Computed values

AlGa3P3N [Pmm2] / HSEsol (remark: without LO-TO splitting) / highest-frequency Γ mode without LO–TO splitting: 558 cm⁻¹